Computed values

Q: What does r²SCAN give for the (11-1) surface of PbIn16Se7S16 (Cm) (remark: perhaps lowered by a distortion)?
A: The surface energy per unit area is 0.36 J m⁻².

Q: What does r²SCAN give for the (10$\bar{1}$1) face of Ca$_{3}$MgZrO$_{6}$ (R$\bar{3}$c)?
A: The surface energy per unit area is 0.97 J m⁻².

Q: What does r²SCAN give for the (0001) face of BaTa$_{2}$O$_{6}$ (P$\bar{3}$1m)?
A: The surface energy per unit area is 0.72 J m⁻².

Q: What does r2SCAN+rVV10 give for the (110) face of K$_{4}$SnSe$_{4}$ (P$\bar{4}$3n)?
A: The surface energy per unit area is 0.50 J m⁻².

Task: estimate the r²SCAN result for the (041) face of Ti$_{7}$WSnO (C222$_{1}$).
Answer: surface energy per unit area 2.05 J m⁻²

Q: What does r²SCAN give for the (0001) face of Mn5Si3-type Y$_{5}$Si$_{3}$?
A: The surface energy per unit area is 1.21 J m⁻².

Q: What does r2SCAN+rVV10 give for the (0001) surface of Al16Sb19 (R3) (remark: may be polar)?
A: The surface energy per unit area is 0.86 J m⁻².

Q: What does r²SCAN give for the (02$\bar{2}$1) face of Pb$_{2}$GaTaO$_{6}$ (R3)?
A: The surface energy per unit area is 0.93 J m⁻².